* V_O + F near the interface of a-HfO2 on a-Al2O3, d_int = 0.9 Å (in a-HfO2, from interface #1): r2SCAN meta-GGA (remark: one site in one model; not checked against measurements) binding energy (positive if bound) relative to interstitial F 5.2 Å into the amorphous HfO2 (Fermi level at the CBM of amorphous HfO2) -1.50 eV